Simulation summary

According to PBEsol, orthorhombic BaMgSe<sub>3</sub>Zn (Cmcm, #63) has a mean electronic relative permittivity of 6.714 and a long-wavelength refractive index (mean over directions) of 2.591.
According to PBEsol, monoclinic BeCd<sub>3</sub>Te<sub>4</sub> (Cm, #8) (remark: doubtful) has a mean electronic relative permittivity of 8.618 and a long-wavelength refractive index (mean over directions) of 2.936.
As measured, CsBr (Pm-3m) has an electronic permittivity of 2.78 and a refractive index of 1.66. According to PBEsol, hexagonal caesium bromide (P6<sub>3</sub>/mmc, #194) has a mean electronic relative permittivity of 2.671, a long-wavelength refractive index (mean over directions) of 1.634 and a birefringence (extraordinary less ordinary index) of 0.027.
According to PBEsol, BeAlSiP3 (Cc) has a mean electronic relative permittivity of 9.531 and a long-wavelength refractive index (mean over directions) of 3.087.
At the r²SCAN+D3(BJ)-ATM level, monoclinic CdO<sub>16</sub>W<sub>4</sub>Zn<sub>3</sub> (P2, #3) (biaxial ε<sub>∥</sub> = -1%, (100) plane) shows a mean electronic relative permittivity of 4.833 and a long-wavelength refractive index (mean over directions) of 2.198.
At the PBEsol level, Al2Te3Se2 (Cm) shows a mean electronic relative permittivity of 13.68 and a long-wavelength refractive index (mean over directions) of 3.699.
According to r2SCAN, tetragonal Pb<sub>2</sub>SnSrTe<sub>4</sub> (P4/mmm, #123) (remark: doubtful) has a mean electronic relative permittivity of 18.96 and a long-wavelength refractive index (mean over directions) of 4.355.
According to r2SCAN, Te3SeO12 (P2) has a mean electronic relative permittivity of 3.997 and a long-wavelength refractive index (mean over directions) of 1.999.